monoclinic BeTaBO5 (space group P2_1/c, monoclinic)
functional: r²SCAN with the gap of HSE06, with independent particles
largest principal refractive index in the long-wavelength limit: 2.09
Wemple–DiDomenico oscillator energy: 9.0 eV

Al2Si2O7 (space group C2/m)
functional: r²SCAN with the gap of HSE06, with independent particles
largest principal refractive index in the long-wavelength limit: 1.69
Wemple–DiDomenico oscillator energy: 14.2 eV

tetragonal GaAlTeO6 (space group P4_2nm, tetragonal), gap: G0W0
functional: r²SCAN with the gap of G0W0 from r²SCAN, with independent particles
largest principal refractive index in the long-wavelength limit: 1.89
Wemple–DiDomenico oscillator energy: 12.2 eV

Al4SiCN4 (space group Cmc21)
functional: r²SCAN with the gap of HSE06, with independent particles
largest principal refractive index in the long-wavelength limit: 2.14
Wemple–DiDomenico oscillator energy: 9.3 eV